DFT results

Within ωB97M-V//ωB97X-D3(BJ), the gas-phase dissociative ionization e⁻ + MnBr(CO)2 → Mn(CO)2⁺ + Br + 2 e⁻ (remark: not checked against measurements) is found to have a thermochemical onset at 0 K of 10.03 eV.
Within r²SCAN+rVV10, orthorhombic Pbca (antipolar) Hf0.5Zr0.5O2 doped with Ge at a 3.12% cation-site fraction and made O-deficient by uncompensated vacancies on 3.12% of O sites (stress-free, one quasi-random Zr16Hf15GeO62 cell) is found to have an average effective coordination number of O of 3.4 and a mean bond length around O of 2.135 Å.
Within rev-vdW-DF2, substitutional defect W_Mo in an unsupported 2H-MoTe2 sheet one monolayer thick is found to have a ground-state charge for electron chemical potential at midgap of 0.00 e.
the reaction SbH2Br(g) + e⁻ → SbHBr⁺(g) + H⁻(g) + e⁻ was studied in B2GP-PLYP-D3(BJ)//ωB97X-D3(BJ) (remark: not checked against measurements), where its thermochemical onset at 0 K equals 10.36 eV.
Within r²SCAN ΔSCF on HSE06 geometries, a C atom (bonded to 3 Si at 1.80 Å; 0.0 Å from the defect's centre; 0.8 Å into the 4H-SiC from the interface at the C face (000-1) of 4H-SiC) at a C dangling bond (backed by three Si) (charge -1; 0.8 Å into the 4H-SiC from the interface at the C face (000-1) of 4H-SiC) in a stack of SiO2 on 4H-SiC(0001) and (000-1) (model 4) (remark: atoms' shifts narrowly missed their lab check; one small model of the interface) is found to have a C 1s core-level shift relative to the same atom in the defect-free structure of -2.39 eV.
the gas-phase reaction e + SiHF2I → SiHFI + F⁺ + 2e was studied in CCSD(T)//ωB97X-D3(BJ) (remark: not checked against measurements), where its thermochemical onset at 0 K equals 24.04 eV.
Within RPBE at r²SCAN's lattice, the H_i–C_O complex in monoclinic gallium(III) oxide (charge -1, at a 3-fold site of O, Cs symmetry, local vibrational mode: the 3rd highest of 4, a bend or wag of H across its bond to C) is found to have a harmonic frequency ω of 864 1/cm.
A Zn atom (bonded to 5 O; 2.37 Å from the defect) at interstitial H (charge +1; as a hydroxyl; nearest metals Zn at 2.4 Å, Zn at 2.4 Å, In at 2.5 Å, Ga at 2.6 Å and Ga at 2.9 Å) in amorphous phase of InGaZnO4 (3 K/ps quench) was studied in HSE06 on r²SCAN geometries (remark: such values missed their lab check; a learned potential made the glass; includes a lasting rearrangement of the glass), where its electric quadrupole interaction constant C_Q(⁶⁷Zn) equals -19.4 MHz.
Within r²SCAN-D4//ωB97X-D3(BJ), the gas-phase DEA reaction GaOBr + e⁻ → GaO⁻ + Br (remark: not checked against measurements) is found to have a thermochemical onset at 0 K of 0.75 eV.
A Ru atom (bonded to 6 C, and to 3 Ru of the surface) of intact adsorbed (2,4-dimethylpentadienyl)(ethylcyclopentadienyl)ruthenium on clean Ru(0001) (coverage 0.99 per nm²) was studied in r²SCAN ΔSCF on r²SCAN+rVV10 geometries (remark: not checked against measurements; partly dissociated, with a bond stretched by over 18%; less sure for a transition metal in a compound), where its core-level Ru 3d5/2 binding-energy shift (relative to Ru bonded to 10 C in gaseous Ru(EtCp)(dmpd), after adding the adsorbate-free surface's work function) equals -0.79 eV, its initial-state part of the Ru 3d5/2 shift (relative to Ru bonded to 10 C in gaseous Ru(EtCp)(dmpd), after adding the adsorbate-free surface's work function) equals 1.86 eV and its final-state (screening) part of the Ru 3d5/2 shift (relative to Ru bonded to 10 C in gaseous Ru(EtCp)(dmpd), after adding the adsorbate-free surface's work function) equals -2.65 eV.
Within RPBE, L10 TiGa (remark: not checked against measurements) is found to have an areal ballistic conductance for transport normal to the (001) plane of 0.617 ×10¹⁵ S/m², an areal ballistic conductance for transport normal to the (100) plane of 0.771 ×10¹⁵ S/m², an areal ballistic conductance for transport normal to the (110) plane of 0.829 ×10¹⁵ S/m², an areal ballistic conductance for transport normal to the (101) plane of 0.748 ×10¹⁵ S/m², an areal ballistic conductance for transport normal to the (111) plane of 0.809 ×10¹⁵ S/m² and an orientation-averaged ballistic conductance per unit area of 0.762 ×10¹⁵ S/m².
An O atom (bonded to 3 In; 3.97 Å from the defect) at interstitial H (charge +1; as a hydroxyl; nearest metals In at 2.7 Å, In at 2.7 Å, In at 2.7 Å, Ga at 3.0 Å and In at 3.3 Å) in amorphous oxide of In and Ga in the atomic ratio 1:1 was studied in LAK on r²SCAN geometries (remark: such values missed their lab check; a learned potential made the glass), where its ¹⁷O quadrupolar coupling constant C_Q equals 4.42 MHz.